Calculated properties

SevenNet-0 (machine-learned potential) run on ScInO3 [C2/m] finished: lowest zone-center optical phonon frequency (negative if imaginary) = 47.44 1/cm
vdW-DF-C09 run on PtHfS4 [P2/m], +2% biaxial strain in the (100) plane finished: lowest zone-center optical phonon frequency (negative if imaginary) = -79.42 1/cm
revPBE run on CdF2 [P42/mnm] finished: lowest zone-center optical phonon frequency (negative if imaginary) = -30.12 1/cm
MACE-MPA-0 (machine-learned potential) run on SnCrCu2S4 [I-42m] (remark: doubtful: it relaxed to a cell whose proportions differ from the given one's by over 8%) finished: lowest zone-center optical phonon frequency (negative if imaginary) = 61.60 1/cm
DFT-r2SCAN run on Au2LaSi2 [I4/mmm] finished: lowest zone-center optical phonon frequency (negative if imaginary) = 57.80 1/cm
DFT-PBEsol run on SnSi2Ge3 [Imm2], +2.4% biaxial strain in the (001) plane finished: lowest zone-center optical phonon frequency (negative if imaginary) = 66.35 1/cm
SevenNet-l3i5 (machine-learned potential) run on Sn2ZnCuO6 [R3] finished: lowest zone-center optical phonon frequency (negative if imaginary) = 98.52 1/cm
DFT-PBE run on Bi2NbTa [Imm2] finished: lowest zone-center optical phonon frequency (negative if imaginary) = 74.10 1/cm
SevenNet-0 (machine-learned potential) run on AlGaNAs [P3m1], +1% biaxial strain in the (0001) plane finished: lowest zone-center optical phonon frequency (negative if imaginary) = 88.78 1/cm
DFT-PBE run on titanium nitride, +2% uniaxial strain along [001], other dimensions held finished: lowest zone-center optical phonon frequency (negative if imaginary) = 447.6 1/cm
DFT (LDA) run on ScIn3N4 [Pm-3m] finished: lowest zone-center optical phonon frequency (negative if imaginary) = 118.1 1/cm
PBE+D3(BJ) run on AgLuNF [R3m] finished: lowest zone-center optical phonon frequency (negative if imaginary) = 71.29 1/cm
SevenNet-0 (machine-learned potential) run on Cd4As2S [P3m1] finished: lowest zone-center optical phonon frequency (negative if imaginary) = 24.83 1/cm
revPBE run on half-Heusler YNiBi [F-43m], +1.5% biaxial strain in the (001) plane finished: lowest zone-center optical phonon frequency (negative if imaginary) = 136.2 1/cm
DFT-PBE run on copper(II) selenide [P6_3mc] finished: lowest zone-center optical phonon frequency (negative if imaginary) = 56.12 1/cm
DFT-PBEsol run on Li2TaNbO6 [R-3], -2.4% uniaxial strain along [0001] finished: lowest zone-center optical phonon frequency (negative if imaginary) = -94.46 1/cm, ⟨ε_∞⟩ = 5.908, directionally averaged long-wavelength refractive index = 2.431, birefringence (n_e − n_o) = 0.071
PET-MAD-S 1.6 (machine-learned potential) run on Mo2W [P-3m1], +0.5% biaxial strain in the (0001) plane finished: lowest zone-center optical phonon frequency (negative if imaginary) = 157.8 1/cm
MACE-MPA-0 (machine-learned potential) run on SrPbHf2O6 [I4mm] finished: lowest zone-center optical phonon frequency (negative if imaginary) = -110.9 1/cm
DFT-PBEsol run on GeSi3O8 [Pmmm] finished: lowest zone-center optical phonon frequency (negative if imaginary) = 192.5 1/cm
MACE-MPA-0 (machine-learned potential) run on Cd2STe [P3m1] finished: lowest zone-center optical phonon frequency (negative if imaginary) = 35.81 1/cm
Vashishta (force field) run on indium phosphide, -1.2% biaxial strain in the (001) plane finished: lowest zone-center optical phonon frequency (negative if imaginary) = 327.9 1/cm
DFT (LDA) run on TiSi [Cmmm], +3% biaxial strain in the (001) plane finished: lowest zone-center optical phonon frequency (negative if imaginary) = 142.5 1/cm
SevenNet-0 (machine-learned potential) run on AlGaIn2Se6 [R3] finished: lowest zone-center optical phonon frequency (negative if imaginary) = 33.80 1/cm
SevenNet-l3i5 (machine-learned potential) run on Ru3AgSi2 [P6/mmm] finished: lowest zone-center optical phonon frequency (negative if imaginary) = -77.13 1/cm